1. Mo5Si3 in I4/mcm, tetragonal, Si-site C (C_{Si}), 4a sublattice of Si: r²SCAN (remark: not checked against measurements) defect formation energy relative to the lowest-energy C site at the Mo-rich limit where a native defect becomes spontaneous 0.18 eV, defect formation energy relative to the lowest-energy C site at the Si-rich limit where a native defect becomes spontaneous 1.10 eV, formation energy relative to the most stable C site, at the midpoint of the chemical potential range 0.21 eV